calcium indate (Pnma, orthorhombic)
functional: hybrid DFT (HSE06)
magnetic moment: 0.00 μB per atom

CuAu-ordered GaAlAs2 (P-4m2)
functional: AMSET without the carriers' screening of phonons (r2SCAN's bands fitted to HSE06's, with spin-orbit coupling)
S (AMSET, n_e = 10¹⁹ cm⁻³, T = 900 K): -379 μV/K
intrinsic electron–polar-phonon scattering rate at 900 K: 43.8 per ps
relative contribution of polar optical phonons to electron scattering in the pure crystal at 900 K: 85 %
AMSET n-type conductivity at 900 K for n = 10¹⁹ cm⁻³: 159 S/cm

V2SnC MAX phase
functional: DFT (PBEsol)
E_f: -0.42 eV per atom

Ga4Se3S (P6_3mc, hexagonal), (11-20)-oriented surface
functional: r2SCAN+rVV10
E_surf: 0.85 J/m^2